Simulation summary

Within r²SCAN molecular dynamics, the recoil ejection of Cl from the surface of initially bare cubic TaN(100), then modified (added Cl: 7.8 per nm²) (kick along the outward normal to the Cl atom, which has 1 Cl-Ta bond to the surface and is outermost, 0.77 nm² cell at 0 K, one trajectory after a recoil of 4.227 eV) is found to have a strongest attractive force pulling the chlorine atom back towards the surface of 2.64 eV/Å, a vertical distance risen by Cl at the point of strongest force of 0.50 angstrom, an outgoing angle θ_out measured from the normal as the Cl gets clear of the surface of 3 deg, a kinetic energy of Cl parallel to the surface at the moment of escape of 0.00 eV, an E_kin of the slab at the instant the ejected Cl clears the surface of 0.23 eV and a largest displacement of any substrate atom when the chlorine atom breaks free of the surface of 0.13 angstrom.